DFT results

With DFT-r2SCAN, we obtain for Li2BaSrH6 [Fm-3m] a highest H NQR frequency of 0.0081 MHz.
With DFT-r2SCAN, we obtain for double perovskite Ba2ZnMoO6 a highest O NQR frequency of 0.553 MHz.
With DFT-r2SCAN, we obtain for Ca4MgB3N6 [Im-3m] a highest N NQR frequency of 0.197 MHz.
With DFT-r2SCAN, we obtain for Ba2ScIrO6 [Fm-3m] a highest O NQR frequency of 1.49 MHz.
With DFT-r2SCAN, we obtain for K2CaPuO6 [Fm-3m] a highest O NQR frequency of 0.926 MHz.
Calculations on A-site-ordered perovskite YCu3Mn4O12 [Im-3] with r2SCAN+U yield a highest O NQR frequency of 1.37 MHz.
With DFT-r2SCAN, we obtain for Ba2IrAuZn6 [Fm-3m] a highest Zn NQR frequency of 12.7 MHz.
With DFT-r2SCAN, we obtain for double perovskite barium calcium tungstate [Fm-3m] a highest O NQR frequency of 0.064 MHz.
With DFT-r2SCAN, we obtain for Ba2RhAuZn6 [Fm-3m] a highest Zn NQR frequency of 11.7 MHz.
With DFT-r2SCAN, we obtain for Sr2PdTiO6 [Fm-3m] a highest O NQR frequency of 2.27 MHz.
With DFT-r2SCAN, we obtain for NaCaRhH6 [F-43m] a highest H NQR frequency of 0.055 MHz.
With r2SCAN+rVV10, we obtain for Cs2RbIrCl6 [Fm-3m] a highest Cl NQR frequency of 18.1 MHz.
Calculations on Sr2YNbO6 [Fm-3m] with DFT-r2SCAN yield a highest O NQR frequency of 0.424 MHz.
With r2SCAN+rVV10, we obtain for Fr2RbScBr6 [Fm-3m] a highest Br NQR frequency of 36.5 MHz.
With r2SCAN+rVV10, we obtain for Fr2LiSbCl6 [Fm-3m] a highest Cl NQR frequency of 11.3 MHz.
With r2SCAN+U, we obtain for Fr2LiCeCl6 [Fm-3m] a highest Cl NQR frequency of 3.22 MHz.